Simulation summary

At the r²SCAN level, CdGeAsP [I2₁2₁2₁] shows a NN Ge–P separation of 2.35 angstrom, a NN Ge–As separation of 2.43 angstrom and a NN Cd–P separation of 2.58 angstrom. According to HSE06 + SOC, electrons in CaSc2O4 [Cmcm] has a maximum power factor per unit relaxation time (PF/τ) at 300 K of 4.5 ×10¹⁰ W/(m K² s), a maximum power factor per unit relaxation time (PF/τ) at 600 K of 12 ×10¹⁰ W/(m K² s) and a maximum power factor per unit relaxation time (PF/τ) at 900 K of 23 ×10¹⁰ W/(m K² s). At the HSE06 + SOC level, holes in Bi4TeS5 [C2/m] shows a thermopower S with 1e+18 carriers/cm³ at 900 K of -145 uV/K, a thermopower S with 1e+19 carriers/cm³ at 900 K of -52 uV/K, a thermopower S with 1e+20 carriers/cm³ at 900 K of 244 uV/K and a thermopower S with 1e+21 carriers/cm³ at 900 K of 114 uV/K. At the r2SCAN+rVV10 level, MnIn2Se3S [P1] (at 600 K) shows a third- to second-order force ratio F3/F2 in percent at classical thermal displacements of 29, a Γ_4ph as a percentage of Γ_total for heat-carrying phonons of 20 and a coherence contribution to lattice thermal conductivity in percent of 5. At the HSE06 + SOC level, InSbTe₂ [R3m] shows an intrinsic Seebeck coefficient along the a axis at 300 K of 12 uV/K, an intrinsic Seebeck coefficient along the a axis at 600 K of 38 uV/K, an intrinsic Seebeck coefficient along the a axis at 900 K of 33 uV/K, an intrinsic c-axis thermopower at 300 K of -45 uV/K, an intrinsic c-axis thermopower at 600 K of -42 uV/K and an intrinsic c-axis thermopower at 900 K of -48 uV/K. According to r²SCAN, BaSi2B2O8 [Pnma] has a B rms displacement from equilibrium along a, ⟨u_a²⟩^(1/2), at 298 K of 0.071 angstrom, a square root of the b-axis mean-square displacement of B at 298 K of 0.068 angstrom, a root-mean-square displacement of boron along the c axis at 298 K of 0.068 angstrom, an O rms displacement from equilibrium along a, ⟨u_a²⟩^(1/2), at 298 K of 0.084 angstrom, a square root of the b-axis mean-square displacement of O at 298 K of 0.081 angstrom and a root-mean-square displacement of oxygen along the c axis at 298 K of 0.084 angstrom. At the r²SCAN level, Sc2TiO5 [Cmc21] shows a NLO coefficient d_powder of 1.45 pm/V, a maximum SHG coefficient d for parallel pump and harmonic polarizations of 2.43 pm/V and a Miller's ratio of 0.037 pm/V. At the r2SCAN+rVV10 level, GeAs₄Se₈ [F-43m] shows an average phonon frequency of the Ge atoms of 186 cm⁻¹, an average phonon frequency of the As atoms of 130 cm⁻¹ and an average phonon frequency of the Se atoms of 129 cm⁻¹.